Calculated properties

Compound & System & Theory & Remark & Electric quadrupole coupling constant C_Q of the O-17 nucleus [MHz] \\
\hline
a-InGaZnO4 model prepared by cooling at 270 K/ps & O atom (bonded to 2 In and 2 Ga; 2.96 Å from the defect) at interstitial H (charge -1; as H on metal; nearest metals Ga at 1.7 Å, In at 2.0 Å, In at 2.7 Å, Ga at 3.1 Å and Ga at 3.1 Å) & HSE06 on r2SCAN geometries & such values missed their lab check; a learned potential made the glass; usually not the lowest form at this charge & 1.41 \\